Computed values

* unsupported 8-cation-layer HfO$_2$ ($\bar{1}$01) slab cleaved from the monoclinic P21/c phase, 2 Cl in place of one O, substitution density 1 per 35 Å² on each surface: r²SCAN+rVV10 (remark: not checked against measurements) cation Bader charge averaged over cation layer 1 on both sides (layer 1 = outermost) 2.58 e, cation Bader charge averaged over cation layer 2 on both sides (layer 1 = outermost) 2.65 e, cation Bader charge averaged over cation layer 3 on both sides (layer 1 = outermost) 2.65 e, cation Bader charge averaged over cation layer 4 on both sides (layer 1 = outermost) 2.65 e
* gaseous Cu(acac)(vtms), acac: acetylacetonato, vtms: vinyltrimethylsilane: PBE0-D3(BJ) dipole moment of the molecule, μ 0.50 D, energy of the highest occupied molecular orbital -6.42 eV, theoretical HOMO–LUMO gap 5.46 eV, zero-point vibrational energy 703.8 kJ/mol, molar entropy under standard conditions of pressure, 298 K 599 J/(mol K), harmonic frequency of the strongest IR band 1653 1/cm
* amorphous phase of In-Ga-Zn-O with 1:3:2 cation stoichiometry, Zn atom (bonded to 4 O at 1.92 to 2.03 Å), no defects, quench #7: r²SCAN with semicore states (remark: such values missed their lab check; a learned potential made the glass) ⁶⁷Zn quadrupole coupling constant (C_Q) 24.8 MHz
* a-Si$_2$N$_2$O with NH$_2$, OH and NH surface densities of 1.7, 3.4 and 3.4 nm⁻², reaction O-H* + Ru(tmm)(CO)3 → O-Ru(CO)3(tmm·H)* (Ru(tmm)(CO)3 = tricarbonyl(trimethylenemethane)ruthenium) at a full inhibitor layer of (dimethylamino)trimethylsilane (bound by SiMe3(NMe2) + H* → SiC3H9* + C2H7N; 2.5 per nm²), 10 Pa gas pressure, 1.18 nm² cell: transition-state theory on HSE06-D3(BJ)//r²SCAN+rVV10 (remark: not checked against measurements; from a constrained structure, not a true saddle; its edge-sharing tetrahedra may be unusually reactive; one patch of a glass that a learned potential made; the final products' energy is unknown; the slab has a lower form; with estimated vibrations) log10(r$_{net}$ / s⁻¹) per site at 150 °C, competing reactions neglected -42.4, log10(r$_{net}$ / s⁻¹) per site at 250 °C, competing reactions neglected -34.5, log10(r$_{net}$ / s⁻¹) per site at 350 °C, competing reactions neglected -29.0
* Sc–Hg pair (neutral atoms, isolated), lowest state found, positive when the dipole vector (− to +) points toward Hg: scalar-relativistic r²SCAN electric dipole moment at an internuclear distance of 0.7 Å -3.17 D, electric dipole moment at an internuclear distance of 0.8 Å -2.72 D, electric dipole moment at an internuclear distance of 0.9 Å -2.89 D, electric dipole moment at an internuclear distance of 1 Å -3.45 D, electric dipole moment at an internuclear distance of 1.1 Å -4.18 D, electric dipole moment at an internuclear distance of 1.2 Å -4.87 D
* InGaZnO$_4$ (amorphous), Ga atom (bonded to 4 O; 3.69 Å from the defect) at an O vacancy (charge 0; the missing O was bonded to 1 In and 3 Zn; nearest metals Zn at 1.7 Å, Zn at 1.9 Å, In at 2.0 Å, Zn at 2.5 Å and Ga at 3.5 Å): LAK on r²SCAN geometries (remark: such values missed their lab check; a learned potential made the glass; it may ionize in a larger cell) ⁷¹Ga C_Q 17.9 MHz
* (101) facet of anatase TiO$_2$, fluorinated with 10.3 F per nm², reaction Ti(acac)* + F* + Sn(acac)2(g) → Ti(acac)2* + SnF(acac)(g) at a top Ti atom (originally bonded to 4 O and 2 F), 1.16 nm^2 surface supercell: HSE06-D3(BJ)//r²SCAN+rVV10 (remark: not checked against measurements; crowded by its periodic images) reaction energy of ligand uptake 0.08 eV
* amorphous phase of In-Ga-Zn-O with 2:3:1 cation stoichiometry, Ga atom (bonded to 5 O; to 4 O without the defect; 3.64 Å from the defect) at an O vacancy holding one H (charge +1; as H on metal; the missing O was bonded to 1 In, 2 Ga and 1 Zn; nearest metals Ga at 2.0 Å, Ga at 2.2 Å, Zn at 2.2 Å, In at 2.6 Å and Ga at 2.9 Å): HSE06 on r²SCAN geometries (remark: such values missed their lab check; a learned potential made the glass; includes a lasting rearrangement of the glass) ⁷¹Ga C_Q 18.4 MHz
* a regular Si-N bond near the interface of Si2N2O on Si(001), 2.2 Å into the amorphous Si2N2O from interface 1, total charge 0, reaction: Si-N + HF → Si-F + H-N: r2SCAN (remark: one path at one site in one model; the bonds that change differ from those named; may include a change elsewhere in the stack; more than one step, with one saddle converged; only H's modes are counted, with one too many at the saddle; not checked against measurements) zero-point energy contribution to the forward reaction barrier for hydrogen (¹H) -0.004 eV, ΔZPE of the forward barrier for D -0.003 eV, zero-point contribution to the barrier of the back reaction with hydrogen -0.013 eV, zero-point energy correction to the reverse barrier for deuterium -0.009 eV, ZPE correction to ΔE$_{rxn}$ with ordinary hydrogen (protium) 0.009 eV, reaction-energy shift from zero-point motion for ²H 0.006 eV
* β-gallium sesquioxide in C2/m, C on the O site neighboring C on the O site, minimum-energy configuration at every charge state: DD-r²SCAN (remark: the supercell may bias an open shell's anisotropy; not checked against measurements) lowest diagonal component of the elastic dipole tensor in its principal axes, for charge state +1 and a Fermi level at the valence band edge (positive if it swells the crystal) 0.3 eV, middle principal elastic dipole moment at charge +1, Fermi level at VBM (sign convention: positive expands the crystal) 12.2 eV, P$_{max}$(q = +1, E$_F$ = E$_{VBM}$), largest eigenvalue of the elastic dipole tensor (positive = expansion) 15.8 eV
* a 3-layer stack of WSe2 in AbA BcB CaC stacking, sites lettered from the bottom, anions in capitals, doped by two symmetric gates, carriers at 300 K, atoms held fixed, steps are vacuum above minus below, each extrapolated to the plane midway between the outermost atoms: LDA (remark: the same calculation in r2SCAN+rVV10 missed its lab check) ΔV at n$_h$ = 3×10¹³ cm⁻² -73.7 mV, ΔV at n$_h$ = 1×10¹³ cm⁻² -111.8 mV, ΔV at n$_h$ = 0.3×10¹³ cm⁻² -126.2 mV, electrostatic potential jump in the absence of free carriers -132.7 mV, potential jump when doped with 0.3×10¹³ e⁻/cm² -122.7 mV, potential jump when doped with 1×10¹³ e⁻/cm² -101.7 mV
* (10$\bar{1}$0)-oriented GaN with one Ga–OH bond per surface Ga and one N–H bond per surface N, etch step *Ga + *OH + HCl(g) + H2O(g) → *Ga-Cl + H2O(g) + H2O(g) (HCl turning OH into H2O, with H2O as the proton's relay), supercell cross-section 0.99 nm²: r²SCAN+rVV10 E$_{HOMO}$ − E$_{vac}$ of the slab (after the step, any gaseous product desorbed) -6.80 eV, E$_{LUMO}$ of the reacted slab (E$_{vac}$ = 0, any gas product removed) -3.91 eV, shift in the out-of-plane dipole per cell relative to the pre-step surface (positive toward vacuum, after reaction and loss of any volatile product) -0.15 e Å
* a free-standing (11-20) film of 6 cation layers cut from α (corundum, R-3c) Al2O3, indexed on a 4.8 × 4.8 × 13.0 Å cell, with 1 H2O taken up on each face per 36 Å² cell: r²SCAN+rVV10 (remark: not checked against measurements) effective co-ordination number of cation layer 1, counting inwards from each face and averaging the two 5.3, effective co-ordination number of cation layer 2, counting inwards from each face and averaging the two 5.8, effective co-ordination number of cation layer 3, counting inwards from each face and averaging the two 5.8
* Cu(111) with Ir on 1/4 of the lattice sites of the first layer: r²SCAN+rVV10 (remark: the added element's arrangement is assumed) work function 5.21 eV
* diamond (carbon), O substitutional, charge +1, spin 1/2, about C3v symmetry, nucleus: C with 4 C at 1.53 to 1.54 Å, 3.71 Å from the atom with the most spin, mean of 3 alike: PBEsol on HSE06 geometries ¹³C Fermi contact term a 11.5 MHz, dipolar part of the ¹³C hyperfine interaction, (A∥ − A$_{iso}$)/2 1.39 MHz, Voronoi atomic spin population ρ 0.011 electrons
* Li$_2$LaTa$_2$O$_7$ in I4/mmm, r2SCAN-relaxed structure: PBEsol + Boltzmann transport with a constant mean free path (remark: the same calculation in r2SCAN missed its lab check; the mean Hall coefficient's sign depends on the scattering that is assumed; so anisotropic that a polycrystal's value can lie far from the mean; numerically unsure, as it hardly conducts in one direction) ordinary low-field Hall coefficient R$_H$ for B ∥ a at 295 K (negative for electrons) -4.80 ×10⁻¹⁰ m³/C, initial slope dρ_H/dB of the ordinary Hall resistivity at 295 K for B ∥ c (negative if electron-like) -8.91 ×10⁻¹⁰ m³/C, directionally averaged low-field Hall coefficient R$_0$ at T = 295 K -6.17 ×10⁻¹⁰ m³/C
* CH$_2$N(a) → CH$_2$(a) + N(a) on the Rh(111) facet: harmonic transition-state theory on r²SCAN+rVV10//rev-vdW-DF2 (remark: the same calculation in rev-vdW-DF2 missed its lab check on barriers; the slab's lower magnetic state isn't used) log10 k$_f$(200 °C) in s⁻¹ -2.6, log10 k$_f$(300 °C) in s⁻¹ 0.2, log10 k$_f$(400 °C) in s⁻¹ 2.2, lg(k$_{rev}$/s⁻¹) at 300 °C, site-normalised, unit coverages -2.0
* 4H-carborundum, S on the Si site, cubic-like Si lattice site (k), N↑ − N↓ = 0 at charge 0 and 1 at charge -1 (moments in μB), local-minimum but not lowest-energy structure at charge 0: DD-r²SCAN configuration coordinate displacement ΔQ for the 0/-1 transition 0.87 amu^½ Å, peak atomic displacement for the 0/-1 charge-state pair 0.12 Å
* gaseous SeCl2⁻, doublet, anion of: selenium dichloride: ωB97X-D3(BJ) Hirshfeld charge on Se -0.12 e, Hirshfeld charge per Cl atom -0.44 e, unpaired spin population on selenium from Hirshfeld analysis 0.77, Hirshfeld spin population ρ$_{spin}$ of each Cl 0.12
* monoclinic P21/c Hf$_{0.5}$Zr$_{0.5}$O$_2$, epitaxially strained to the (111) plane of the polar phase at -2% biaxial strain, in its own lowest-energy orientation, single Hf$_{16}$Zr$_{16}$O$_{64}$ SQS: r²SCAN+rVV10 (remark: the monoclinic phase is strongly distorted) effective CN of Hf 6.4, average length of bonds to Hf 2.113 Å, effective CN of Zr 6.3, average length of bonds to Zr 2.122 Å, effective CN of O 3.3, average length of bonds to O 2.121 Å
* Ge in place of one N atom 2.4 Å below the N-terminated ε-TaN(10-11) surface: BEEF-vdW on rescaled rev-vdW-DF2 geometries (remark: the same calculation in rev-vdW-DF2 missed its lab check on pure metals) substitution energy (Ge taken from solid Ge, N returned to gaseous NH3 minus 3/2 H2) 5.79 eV, energy of segregation from the corresponding site 4.8 Å deep to this site (negative if favorable) -0.40 eV
* wurtzite-structure GaN containing 25 at.% zinc and 12.5 at.% niobium relative to total cations, stress-free, single Ga$_{30}$Zn$_{12}$Nb$_6$N$_{48}$ special quasirandom structure, collective polarization reversal through the hexagonal-BN-like intermediate: LDA (remark: not checked against measurements) ferroelectric switching barrier 266.6 meV per formula unit, reaction energy of polarization switching, E$_{final}$ − E$_{initial}$, without dopant rearrangement -2.8 meV per formula unit, spontaneous polarisation along c, taken as half the switched charge 131.0 μC/cm2
* gaseous ZrH2, name: zirconium dihydride: B2GP-PLYP-D3(BJ)//ωB97X-D3(BJ) (remark: not checked against measurements; spin-contaminated) electron affinity at the fixed neutral geometry 0.50 eV, adiabatic electron affinity 0.58 eV, VDE of the anion 0.62 eV
* the reaction SiH2I2* → SiHI2* + H* on Si-terminated tetragonal MoSi2(112) precovered with 16.9 Si per nm², 1.24 nm² cell: optB88-vdW//rev-vdW-DF2 (remark: the same calculation in rev-vdW-DF2 missed its lab check on clean surfaces' barriers; the layer has a lower arrangement that the search missed; the surface itself rearranges; counts from the reactant's rearranged layer; a lower path, on which other bonds change too, may exist) saddle-point energy with respect to the gaseous reactant -0.50 eV
* reaction hfac* + O* → CF3C(O)CC(CF3)O* + OH* on Ru(0001), hfac: hexafluoroacetylacetonate: optB88-vdW//rev-vdW-DF2 (remark: not checked against measurements) energy of reaction with all species adsorbed separately 0.81 eV
* gaseous SOF, name: fluorooxosulfur: binary-encounter-Bethe (BEB) theory on Hartree-Fock orbitals with an ωB97M-V threshold (remark: not checked against measurements) total electron-impact ionization cross section Q$_{ion}$(12 eV) 0.109 Å², total electron-impact ionization cross section Q$_{ion}$(15 eV) 0.316 Å², total electron-impact ionization cross section Q$_{ion}$(20 eV) 0.967 Å², total electron-impact ionization cross section Q$_{ion}$(30 eV) 2.48 Å², total electron-impact ionization cross section Q$_{ion}$(50 eV) 4.07 Å², total electron-impact ionization cross section Q$_{ion}$(70 eV) 4.68 Å²
* wurtzite AlN in P63mc, As on Al's site, charge -2, As relaxed off the site, no free-carrier scattering, 1e20 defects/cm³, averaged over directions: r²SCAN + T-matrix and Boltzmann transport (remark: this method missed its lab check on dopants that give free carriers; the defect's scattering is probably a little low) relative lowering of the 300 K lattice thermal conductivity 73 %, defect-induced thermal resistivity at 300 K 7.9 m K/kW
* Ga-site Fe with added H close to the a-Al$_2$O$_3$/a-InGaZnO$_4$ interface, 2.3 Å into the a-InGaZnO$_4$ from interface 1: HSE06 (remark: one site in one model; includes a wider rearrangement of the stack; not checked against measurements) hydrogen binding energy with respect to interstitial H 4.7 Å into amorphous InGaZnO$_4$ (positive = bound), Fermi level at the valence-band maximum of amorphous InGaZnO$_4$ -0.32 eV, binding energy of H relative to interstitial H at 4.7 Å into the amorphous InGaZnO$_4$, positive for bound, E$_F$ at the a-InGaZnO$_4$ midgap 0.28 eV, binding energy (positive if bound) relative to interstitial H 4.7 Å into the amorphous InGaZnO$_4$, Fermi level at the CBM of amorphous InGaZnO$_4$ 0.28 eV
* La3B2N4 in Immm, r2SCAN structure, axes a < b < c: r²SCAN with spin–orbit coupling resistivity–mean free path product for transport along a, constant-λ approximation 32.8 ×10⁻¹⁶ Ω m², b-axis ρ₀λ figure of merit in the constant-mean-free-path approximation 42.7 ×10⁻¹⁶ Ω m², ρ₀λ product along c (constant mean free path approximation) 76.3 ×10⁻¹⁶ Ω m², ρλ product (constant mean free path, from the direction-averaged conductivity) 44.8 ×10⁻¹⁶ Ω m²
* solid Al2(tmeda)(Me)6, molecular crystal, space group P21/c, Z = 2 in the primitive cell: r²SCAN+rVV10//rev-vdW-DF2 (remark: the same calculation in rev-vdW-DF2 missed its lab check on differences between like compounds) vibrationless sublimation energy Δ$_{sub}$E at 0 K 141.4 kJ/mol, enthalpy change on sublimation at 298 K 135.7 kJ/mol
* cubic SrTiO3 in Pm-3m, Co on Ti's site: r2SCAN unpaired-electron count n$_{unp}$ at a net charge of +2 3, unpaired-electron count n$_{unp}$ at a net charge of +1 2, unpaired-electron count n$_{unp}$ at a net charge of 0 1, unpaired-electron count n$_{unp}$ at a net charge of -1 0.0, unpaired-electron count n$_{unp}$ at a net charge of -2 3, unpaired-electron count n$_{unp}$ at a net charge of -3 2
* gas-phase dissociative ionization e⁻ + HfF3(NMe2) → HfF3 + NMe2⁺ + 2 e⁻: PBE0-D3(BJ)//ωB97X-D3(BJ) (remark: not checked against measurements; a ground state's spin is unsure; the ion is taken intact, though it has a lower isomer) thermochemical reaction threshold ΔE(0 K) 12.66 eV